Calculated properties

C8H6I4 (space group P-1, no. 2)
functional: r²SCAN+D3(BJ)
remark: doubtful
electron effective mass m*: 5.11 m0

C18H10Cl2O2Te2 (space group P-1, no. 2)
functional: r²SCAN+D3(BJ)
electron effective mass m*: 3.01 m0

Mg2Hg2ZnTe5 (space group I-4m2)
functional: GGA-PBEsol
electron effective mass m*: 0.06 m0

BaTi2O5 (barium titanium oxide) (space group Pnma, no. 62), +0.8% uniaxial strain along [010]
functional: r²SCAN
electron effective mass m*: 2.21 m0